DFT results

* beta-Si3N4, platinum-on-silicon substitution (Pt_{Si}), charge +1, spin 1/2, about Cs symmetry, nucleus: Si with 4 N at 1.72 to 1.75 Å, 2.98 Å from the atom with the most spin, mean of 2 alike: PBEsol on HSE06 geometries net spin on the atom (in its Voronoi cell) 0.004 electrons
* amorphous InGaZnO4 cooled from the melt at 3 K/ps, Zn atom (bonded to 4 O; to 5 O without the defect; 3.50 Å from the defect) at an O vacancy holding two H (charge 0; as two H on metals; the missing O was bonded to 1 In, 1 Ga and 1 Zn; nearest metals Zn at 2.1 Å, In at 2.1 Å, Zn at 2.7 Å, Ga at 3.0 Å and Ga at 3.1 Å): r²SCAN (remark: such values missed their lab check; a learned potential made the glass) quadrupole coupling C_Q of ⁶⁷Zn 13.1 MHz, field-gradient asymmetry η 0.22
* non-crystalline SiO2 carrying 4.1 Si-CH3 terminations per nm² of surface, O atom (in C5H2F6O2; bonded to C, and to Si of the surface; accepting an H bond from O) of reacted hexafluoroacetylacetone (enol) (turned into C6H5F6O2 (with CH3 from the slab, on Si)), coverage 0.69 per nm²: r²SCAN ΔSCF on r²SCAN+rVV10 geometries (remark: not checked against measurements; one small patch, and a learned potential made the glass; other products may be lower) core-level O 1s binding-energy shift (relative to O bonded to C in gaseous Hhfac) -1.14 eV, initial-state part of the O 1s shift (relative to O bonded to C in gaseous Hhfac) -0.56 eV, final-state (screening) part of the O 1s shift (relative to O bonded to C in gaseous Hhfac) -0.58 eV
* substitutional fluorine impurity (F_O) in an amorphous oxide of In and Zn in the atomic ratio 1:2, at an O site originally bonded to Zn at 1.88 Å, Zn at 1.92 Å, Zn at 1.94 Å, Zn at 2.12 Å: HSE (remark: a learned potential made the glass; not checked against measurements; one site in one model) reaction energy of filling the O vacancy (negative if favourable) (from ½F2, charge 0 when empty and +1 when filled, Fermi level at the conduction band minimum) -4.66 eV, reaction energy of filling the O vacancy (negative if favourable) (from ½F2, charge +2 when empty and +1 when filled, Fermi level at the conduction band minimum) -3.87 eV
* Ru(0001), with a quarter layer of O in hcp hollows (2×2), surface Ru atom (bonded to 9 Ru, and to N of the adsorbate; 1.1 Å below the adsorbate-free surface's top heavy atom) beside intact adsorbed NF3, coverage 0.99 per nm²: r²SCAN+rVV10 (remark: at best metastable, as a reacted form is lower) shortest bond length Ru-Ru 2.61 Å, longest bond length Ru-Ru 2.71 Å, bond length Ru-N (to the adsorbate) 2.19 Å
* conversion of adsorbed CH3C(O)CC(CH3)O and adsorbed oxygen into adsorbed CH3C(O)CC(CH2)O and adsorbed OH on Ir(211): rev-vdW-DF2 C-H distance in the transition state (breaking bond) 1.52 Å, H-O distance in the transition state (forming bond) 1.16 Å, magnitude of the transition state's imaginary frequency (rigid slab) 1138 cm-1, net Bader charge on the adsorbate in the transition state -1.30 e, zero-point correction to the forward barrier -0.16 eV
* HNEtMe adsorbed on bare Mo(110), coverage 0.89 per nm², intact: vdW-DF2 (remark: the same calculation in r2SCAN+rVV10 missed its lab check) adsorption energy (negative if bound) -0.97 eV
* amorphous HfO2 surface bearing 6.7 OH groups per nm², reaction OH* + BuNH2 → C4H10N* + H2O (BuNH2 = butylamine), 1.19 nm² cell: HSE06-D3(BJ)//r²SCAN+rVV10 (remark: r2SCAN+rVV10 missed its lab check on barriers; one patch of a glass that a learned potential made) activation barrier (from the adsorbed state) 1.25 eV, transition-state energy (relative to the separated reactants) -0.32 eV
* diamond cubic Si (Fd-3m), interstitial Tc, in its lowest form at each charge: r²SCAN transition level above valence band (0/-1) 0.65 eV, pressure coefficient of the transition level's height above the valence band (0/-1) -8 meV/GPa, pressure coefficient of the transition level's depth below the conduction band (0/-1) -10 meV/GPa
* β-ZrF4(100) surface, ligand transfer F* + SiHCl(CH3)2 → Cl* + SiHF(CH3)2, which hands Cl to a top Zr atom (originally bonded to 6 F), 1.54 nm² cell: transition-state theory on rev-vdW-DF2//r²SCAN+rVV10 (remark: r2SCAN+rVV10 missed its lab check on barriers) log10 of the rate of crossing the barrier in s⁻¹ (from the gas at 1 Torr, per free site, 150 °C) -2.3, log10 of the rate of crossing the barrier in s⁻¹ (from the gas at 1 Torr, per free site, 250 °C) -1.9, log10 of the rate of crossing the barrier in s⁻¹ (from the gas at 1 Torr, per free site, 350 °C) -1.6, log10 of the rate constant of crossing the barrier in s⁻¹ (from the adsorbed state, 150 °C) 2.0, log10 of the rate constant of crossing the barrier in s⁻¹ (from the adsorbed state, 250 °C) 3.8, log10 of the rate constant of crossing the barrier in s⁻¹ (from the adsorbed state, 350 °C) 5.1
* tetragonal (P4mm) BaTiO3(001) sandwiched between RuO2-terminated SrRuO3(001) electrodes under short-circuit conditions, 17 cation planes thick, ending in BaO, cubic perovskite SrRuO3 strained to fit the film, abrupt single-domain model, with Ca in place of all the outermost cations at its top interface, polarized toward the top interface: LDA on r²SCAN+rVV10 geometries (remark: not checked against measurements; sensitive to spin; a band edge may be pinned at the Fermi level; sensitive to spin in the reference capacitor) shift of the top interface's electron barrier from the stoichiometric interface's 0.06 eV
* bare (0001) surface of α-Al2O3, ordered monolayer of the carboxylic acid C12H24O2 (R-COOH → RCOO* + H*, R = undecyl, H* on a surface anion), 3.41 molecules per nm², 2 per cell: r²SCAN+rVV10 on rev-vdW-DF2 geometries (remark: this kind of calculation missed its lab check; such changes were mostly too negative) change in work function on coating (the step in the vacuum level, with no band bending) -0.89 eV
* NiCl2(10-14), ligand transfer Cl* + Al(CH3)3 → CH3* + AlCl(CH3)2, which hands CH3 to a top Ni atom (originally bonded to 5 Cl), 1.44 nm² cell: rev-vdW-DF2//r²SCAN+rVV10 (remark: r2SCAN+rVV10 missed its lab check on barriers; a lower path may exist; its electronic state is in doubt; no saddle was found; the product has a lower form) activation barrier (from the adsorbed state) 1.12 eV, overall barrier (largest rise from any state to a later one, desorption included) 1.12 eV
* Al-Sb bond oxidation in an aqueous medium with Br2 as the oxidizing agent (AlSb represented by an Al(OH)2(H2O)-SbH2 cluster), 3 further explicit waters, etchant at 1 mol/L, one-step oxidation: PBE0-D3(BJ)/SMD//B3LYP-D4 (remark: this method missed its lab check; includes the metal's uptake of water; the metal may hold too few waters) Gibbs energy of the reactant complex relative to the separated reactants (25 °C) -2.4 kJ/mol, Gibbs energy of the transition state relative to the separated reactants (Sb-Br forms, Al-Sb breaks and Br-Br breaks, 25 °C) 29.9 kJ/mol, Gibbs energy of the product complex relative to the separated reactants (25 °C) -332.5 kJ/mol
* I-adsorbed Cu(111) (θ = 9.1 I/nm², initially adsorbate-free surface), 0.66 nm² cell: r²SCAN+rVV10 (remark: a rebuilt layer, which a real surface needn't reach; from a provisional projection) mean ICOHP of the intact back bonds to Cu before the modification (surface Cu bonded to 1 I of the added atoms) -0.85 eV, mean ICOHP of the intact back bonds to Cu after the modification (surface Cu bonded to 1 I of the added atoms) -0.84 eV
* L11 PtCu (R-3m, no. 166): r²SCAN (remark: not checked against measurements) share of the Fermi surface area (open sheets) 79 %, share of the Fermi surface area (closed hole pockets) 22 %
* bare W(110) surface, tetrakis(dimethylamido)hafnium adsorbed on a full inhibitor layer of hexafluoroacetylacetone (enol) (bound by Hhfac → C5HO2F6* + ½ H2; 2.0 per nm²), 1.48 nm² cell: optB88-vdW//r²SCAN+rVV10 (remark: not checked against measurements) molecular adsorption energy (negative if bound) -1.19 eV
* a-InGaZnO (In:Ga:Zn = 1:3:2), In atom (neighbours O at 2.08, 2.09, 2.13, 2.24 and 2.27 Å; nearest metal Ga at 2.99 Å; 2.59 Å from the defect) at an O vacancy (charge +1; the missing O was bonded to 3 In and 1 Ga; nearest metals Ga at 1.8 Å, In at 2.4 Å, In at 2.5 Å, In at 2.6 Å and Zn at 3.0 Å): HSE06 on r²SCAN geometries (remark: a learned potential made the glass; this form is never the stable one in HSE06) net s spin on the atom (in its PAW sphere) 0.005 electrons, net p spin on the atom (in its PAW sphere) 0.001 electrons, net d spin on the atom (in its PAW sphere) 0.001 electrons
* β-Ga2O3, chromium-on-gallium substitution (Cr_{Ga}), on the 4i site with 6 O neighbours at a mean 2.00 Å: DD-RSH-CAM (remark: a charge may not be stable; this method missed its lab check on levels) emission width at 300 K (electron capture at charge +1) 0.78 eV
* the gas-phase dissociative electron attachment e⁻ + Sb(OMe)3 → Sb(OMe)2⁻ + OCH3: CCSD(T)//ωB97X-D3(BJ) (remark: not checked against measurements) thermochemical threshold energy at 0 K 2.14 eV
* CH4 adsorbed on the Pt(111) surface: r²SCAN+rVV10//rev-vdW-DF2 (remark: the same calculation in rev-vdW-DF2 missed its lab check) adsorption energy (negative if bound) -0.21 eV
* gas-phase reaction VCl3(NHMe) → VCl3 + NHMe: a collision-limit estimate on ωB97M(2)//PBE0-D3(BJ) (remark: not checked against measurements) log10 of an upper bound on the high-pressure rate constant in s⁻¹ (200 °C) -14.6, log10 of an upper bound on the high-pressure rate constant in s⁻¹ (300 °C) -8.8, log10 of an upper bound on the high-pressure rate constant in s⁻¹ (400 °C) -4.7
* P42/nmc-phase Hf0.5Zr0.5O2 whose cation sites are 6.25% Sc and whose O sites are 1.56% vacant, the vacancies compensating the dopant, clamped to the polar phase's (111) plane at 0% biaxial strain, in its own lowest orientation, one quasi-random Hf15Zr15Sc2O63 cell: r²SCAN+rVV10 volume per cation site 33.15 Å³, mean in-plane stress (positive if tensile) 0.0 GPa
* second transition state in the aqueous cleavage of the Zn-O bond of Zn(OH)(H2O)2-OZn(OH)(H2O)2 (a cluster model of an oxide of In, Ga, Zn or Sn, such as IGZO or ITO) by HCl, 3 further explicit waters, etchant at 1 mol/L, its parts already together, a path on which the metal first binds the new group; at this point: Zn-O forms and Zn-O breaks: B3LYP-D4/C-PCM Zn-O distance (bond to the leaving group) 2.570 Å, magnitude of the imaginary frequency 123 cm-1, Zn-O distance (forming bond) 2.119 Å, angle between the forming bond and the bond to the leaving group 64 degrees
* baddeleyite (ZrO2), nitrogen at an interstitial site (N_{i}), charge 0, spin 1/2, about C1 symmetry, nucleus: Zr with 7 O at 2.08 to 2.32 Å and 1 N at 2.22 Å, 2.22 Å from the atom with the most spin: r²SCAN on HSE06 geometries (remark: this charge is never the stable one) quadrupole coupling eQVzz/h of ⁹¹Zr 28.0 MHz, net spin on the atom (in its Voronoi cell) -0.011 electrons
* non-crystalline HfSiO4, reaction Hf-O + H2O → Hf-OH + H-O of one molecule with one Hf-O bond, at one 1.87 Å bond picked for a low product, with the attacked Hf bonded to 6 O, and the leaving O to 2 Hf at an angle of 149° to the bond: r²SCAN+rVV10 (remark: a learned potential made the glass; other bonds change too; the molecule splits at another bond first; the attacked bond doesn't fully break) zero-point correction to the reaction energy (from the free gas and the empty glass) 0.10 eV
* Mg2Cu (Fddd, no. 70), (011) top surface, current along [100], single crystal with fully diffuse surfaces, with a the shortest axis and c the longest: r²SCAN + a Boltzmann size-effect model (remark: not checked against measurements; its bulk resistivity comes from a calculation that missed its lab check) thin-film resistivity at 295 K (5 nm thick) 13.7 μΩ cm, thin-film resistivity at 295 K (10 nm thick) 9.82 μΩ cm, thin-film resistivity at 295 K (20 nm thick) 7.62 μΩ cm
* amorphous In-Ga-Zn oxide (In:Ga:Zn = 3:1:2), O atom (bonded to 1 In and 2 Zn at 1.93 to 2.05 Å), defect-free, quenched sample 6: LAK on r²SCAN geometries (remark: such values missed their lab check; a learned potential made the glass) quadrupole coupling C_Q of ¹⁷O 2.69 MHz
* amorphous In-Ga-Zn oxide (In:Ga:Zn = 1:4:1), Ga atom (with a share of the trapped electrons; neighbours O at 1.90, 1.91 and 1.98 Å; nearest metal Ga at 2.67 Å; 1.31 Å from the defect) at an O vacancy (charge 0; the missing O was bonded to 1 In and 2 Ga; nearest metals Ga at 1.3 Å, Ga at 1.7 Å, In at 2.5 Å, Ga at 3.1 Å and Ga at 3.4 Å): r²SCAN (remark: such values missed their lab check; a learned potential made the glass; the sign means little, as η is near 1) quadrupole coupling C_Q of ⁷¹Ga 27.3 MHz, field-gradient asymmetry η 0.85
* the gas-phase dissociation SiMeCl2 → SiCl2 + CH3: B2GP-PLYP-D3(BJ)//ωB97X-D3(BJ) (remark: not checked against measurements) bond dissociation energy at 0 K 2.03 eV
* vacancy-compensated Co-doped Pca2₁ ZrO2, Co on 3.12% of cation sites and vacancies on 1.56% of O sites, stress-free, one quasi-random Zr31CoO63 cell, uniform polarization reversal with the polar and spacer layers swapping roles: DFT-LDA (remark: the same calculation in r2SCAN+rVV10 missed its lab check; real films switch at far lower fields) intrinsic coercive field from the path's steepest slope (forward) 9.0 MV/cm, intrinsic coercive field from the path's steepest slope (backward) 6.8 MV/cm
* the reaction Rh(CO)2* → Rh(CO)* + CO* on Rh(211): optB88-vdW//rev-vdW-DF2 (remark: the same calculation in rev-vdW-DF2 missed its lab check) activation barrier from the adsorbed reactant 0.18 eV